Simulation summary

Within r²SCAN, Mn2Si [P-62m] is found to have a mean Bader charge (Mn) of 0.37 e and a mean Bader charge (Si) of -0.75 e. Within r²SCAN, Sc14HfNb [Amm2] is found to have a mean Bader charge (Sc) of 0.44 e, a mean Bader charge (Hf) of -2.10 e and a mean Bader charge (Nb) of -3.10 e. Within r²SCAN, ScRuAl [I4mm] is found to have a mean Bader charge (Sc) of 1.48 e, a mean Bader charge (Ru) of -2.38 e and a mean Bader charge (Al) of 0.91 e. Within r²SCAN, SrPdP [P-6m2] is found to have a mean Bader charge (Sr) of 1.44 e, a mean Bader charge (Pd) of -0.55 e and a mean Bader charge (P) of -0.88 e. BaFeAl4 [Pmma] was studied in r²SCAN, where its mean Bader charge (Ba) equals 1.12 e, its mean Bader charge (Fe) equals -3.61 e and its mean Bader charge (Al) equals 0.62 e. Within r²SCAN+rVV10, CdGaCl4 [P-1] is found to have a mean Bader charge (Cd) of 0.68 e, a mean Bader charge (Ga) of 1.64 e and a mean Bader charge (Cl) of -0.58 e. Ba2MgAu [Amm2] was studied in r²SCAN, where its mean Bader charge (Ba) equals 1.00 e, its mean Bader charge (Mg) equals 0.12 e and its mean Bader charge (Au) equals -2.11 e. Within r²SCAN+rVV10, cotunnite-type tin(II) chloride is found to have a mean Bader charge (Sn) of 1.35 e and a mean Bader charge (Cl) of -0.68 e. Within r²SCAN, Sr2Ca2In2N [I41/amd] is found to have a mean Bader charge (Sr) of 1.31 e, a mean Bader charge (Ca) of 1.31 e, a mean Bader charge (In) of -1.60 e and a mean Bader charge (N) of -2.04 e. Within r²SCAN, MgNi3Ge2 [P63/mmc] is found to have a mean Bader charge (Mg) of 1.63 e, a mean Bader charge (Ni) of -0.42 e and a mean Bader charge (Ge) of -0.18 e. Within r²SCAN+U, yavapaiite-type BaMo(PO4)2 is found to have a mean Bader charge (Ba) of 1.72 e, a mean Bader charge (Mo) of 2.51 e, a mean Bader charge (P) of 3.88 e and a mean Bader charge (O) of -1.50 e. Nb4MoGe3 [I4/mcm] was studied in r²SCAN, where its mean Bader charge (Nb) equals 0.79 e, its mean Bader charge (Mo) equals 0.12 e and its mean Bader charge (Ge) equals -1.10 e. Within r²SCAN, Pt2TiGa [Pmmn] is found to have a mean Bader charge (Pt) of -1.05 e, a mean Bader charge (Ti) of 1.59 e and a mean Bader charge (Ga) of 0.52 e. Within r²SCAN+rVV10, Zn2PaI8 [C2/m] is found to have a mean Bader charge (Zn) of 0.80 e, a mean Bader charge (Pa) of 2.09 e and a mean Bader charge (I) of -0.46 e. Within r²SCAN, U2Ti [P6/mmm] is found to have a mean Bader charge (U) of -0.49 e and a mean Bader charge (Ti) of 0.99 e. AgCd3Hf3F20 [P63/m] was studied in r²SCAN, where its mean Bader charge (Ag) equals 1.33 e, its mean Bader charge (Cd) equals 1.57 e, its mean Bader charge (Hf) equals 2.94 e and its mean Bader charge (F) equals -0.74 e. Within r²SCAN, Sr4ZnIn3 [P4/mmm] is found to have a mean Bader charge (Sr) of 1.27 e, a mean Bader charge (Zn) of -1.23 e and a mean Bader charge (In) of -1.28 e. Ti4TaMo [C2/m] was studied in r²SCAN, where its mean Bader charge (Ti) equals 0.78 e, its mean Bader charge (Ta) equals -1.16 e and its mean Bader charge (Mo) equals -1.97 e. Within r²SCAN, C36 TaZn2 [P63/mmc] is found to have a mean Bader charge (Ta) of 0.62 e and a mean Bader charge (Zn) of -0.31 e. Rb4Y3PaSe8 [R-3m] was studied in r²SCAN+rVV10, where its mean Bader charge (Rb) equals 0.78 e, its mean Bader charge (Y) equals 1.94 e, its mean Bader charge (Pa) equals 2.00 e and its mean Bader charge (Se) equals -1.37 e. Tl3HBr4 [Pmn21] was studied in r²SCAN+rVV10, where its mean Bader charge (Tl) equals 0.66 e, its mean Bader charge (H) equals 0.29 e and its mean Bader charge (Br) equals -0.57 e. Within r²SCAN, TlBi2ScO6 [R3] is found to have a mean Bader charge (Tl) of 1.60 e, a mean Bader charge (Bi) of 1.92 e, a mean Bader charge (Sc) of 2.09 e and a mean Bader charge (O) of -1.25 e. Within r²SCAN, LaAuZn [Pnma] is found to have a mean Bader charge (La) of 1.50 e, a mean Bader charge (Au) of -1.40 e and a mean Bader charge (Zn) of -0.11 e. Pb2CmSbO6 [C2/c] was studied in r²SCAN, where its mean Bader charge (Pb) equals 1.36 e, its mean Bader charge (Cm) equals 2.13 e, its mean Bader charge (Sb) equals 3.04 e and its mean Bader charge (O) equals -1.31 e. C6H12O14P2Zn [P-1] was studied in r²SCAN+rVV10, where its mean Bader charge (Zn) equals 1.50 e, its mean Bader charge (H) equals 0.48 e, its mean Bader charge (C) equals 0.72 e, its mean Bader charge (P) equals 3.87 e and its mean Bader charge (O) equals -1.38 e. C9H16O5S [P21] was studied in r²SCAN+rVV10, where its mean Bader charge (C) equals 0.43 e, its mean Bader charge (H) equals 0.11 e, its mean Bader charge (O) equals -1.14 e and its mean Bader charge (S) equals 0.00 e. KLi6SbO6 [R-3m] was studied in r²SCAN, where its mean Bader charge (K) equals 0.81 e, its mean Bader charge (Li) equals 0.88 e, its mean Bader charge (Sb) equals 2.99 e and its mean Bader charge (O) equals -1.51 e. K2MnI4 [P21/m] was studied in r²SCAN+U+rVV10, where its mean Bader charge (K) equals 0.85 e, its mean Bader charge (Mn) equals 1.15 e and its mean Bader charge (I) equals -0.71 e. Within r²SCAN, Pd2PtZn4 [Cmmm] is found to have a mean Bader charge (Pd) of -0.53 e, a mean Bader charge (Pt) of -0.89 e and a mean Bader charge (Zn) of 0.49 e. Within r²SCAN+rVV10, Mg3InBi [Cmcm] is found to have a mean Bader charge (Mg) of 1.36 e, a mean Bader charge (In) of -1.99 e and a mean Bader charge (Bi) of -2.09 e. CuAl [P21/m] was studied in r²SCAN, where its mean Bader charge (Cu) equals -1.40 e and its mean Bader charge (Al) equals 1.40 e. Within r²SCAN+rVV10, Zr2SbSe6 [C2/m] is found to have a mean Bader charge (Zr) of 2.02 e, a mean Bader charge (Sb) of 1.15 e and a mean Bader charge (Se) of -0.87 e.